[r²SCAN+rVV10 shifted to the HSE06 gap] BaAs (P6̄m2, hexagonal): calculated onset–gap separation (E_onset − E_gap) = 0.59 eV, direct optical absorption onset E_onset at 10 μm⁻¹ = 2.35 eV, ideal solar cell efficiency for a 0.5 μm thick absorber with direct absorption only = 15.9 %
[DFT (r2SCAN)] Y5CuGa4 (P4/mmm): shear modulus G = 34.2 GPa, Young's modulus of elasticity = 88.4 GPa, ν = 0.29, density ρ = 5.85 g/cm^3, incompressibility K = 71.1 GPa, Ranganathan–Ostoja-Starzewski anisotropy index = 1.4
[r²SCAN+rVV10] Ge(NH2)2F2 (C2/m): minimum N–H interatomic distance = 1.02 Å, minimum Ge–F interatomic distance = 1.84 Å
[r²SCAN+rVV10] BeTl₂Cl₄ (P2₁/m, monoclinic): Tl 6s orbital occupancy per atom = 1.9, occupied Tl 6s band centre relative to the VBM = -2.86 eV, Tl 6p orbital occupancy per atom = 0.7, Cl 3p orbital occupancy per atom = 5.4, occupied Cl 3p band centre relative to the VBM = -2.02 eV